Compound	Space group	Method	Result
CuIrRh2	P4/mmm, no. 123	DFT-r2SCAN	Rh-site V_zz 1.71 ×10²¹ V/m²; η of the EFG at Rh 0.00; Cu-site V_zz 0.82 ×10²¹ V/m²; η of the EFG at Cu 0.00; unsigned quadrupole coupling constant (QCC) of Cu 4.36 MHz; highest-frequency Cu NQR line 2.18 MHz
C4H18B2P2	P21/c, no. 14	r²SCAN+rVV10	B-site V_zz 1.16 ×10²¹ V/m²; η of the EFG at B 0.04; unsigned quadrupole coupling constant (QCC) of B 1.14 MHz; highest-frequency B NQR line 0.570 MHz; P-site V_zz -8.10 ×10²¹ V/m²; η of the EFG at P 0.32